With DFT-r2SCAN, we obtain for substitutional Sc on the C site in 4H-SiC (Sc_C(h) in 4H, charge state +3, 2 unpaired e⁻, off-center relaxation into an interstitial–vacancy-pair-like geometry) a Sc displacement from the ideal lattice site of 1.52 Å.